First-principles data

## reaction Rh(MeCp)(chd)* → Rh(MeCp)* + chd* on Rh(211) precovered with 7.9 O per nm², 1.78 nm² cell, chd: 1,3-cyclohexadiene
harmonic transition-state theory on RPBE//rev-vdW-DF2 results
remark: the layer rearranges into a higher form than its reference, and a lower one may exist; an adsorbate's ring lies on the surface, and has nearly left its metal; the barrier may be too high, as the path starts above the reactants' lowest state; the surface itself rearranges; may be too fast, as any rise to the separated fragments isn't counted; the reactant is unbound in this method, so this means little
decadic logarithm of the forward rate coefficient in s⁻¹ at 200 °C: -1.5
decadic logarithm of the forward rate coefficient in s⁻¹ at 300 °C: 0.9
decadic logarithm of the forward rate coefficient in s⁻¹ at 400 °C: 2.6

## CCH2CHCCCHCHC* + O* -> CCHCHCCCHCHC* + OH* on Ir (100)
harmonic transition-state theory on r2SCAN+rVV10//rev-vdW-DF2 results
remark: the same calculation in rev-vdW-DF2 missed its lab check on barriers; a much lower path may exist
log10(kf/s⁻¹) at 200 °C, per site at unit coverages: -2.1
log10(kf/s⁻¹) at 300 °C, per site at unit coverages: 0.7
log10(kf/s⁻¹) at 400 °C, per site at unit coverages: 2.6
log10 of the backward rate constant in site⁻¹ s⁻¹ at 300 °C and unit coverages: -2.2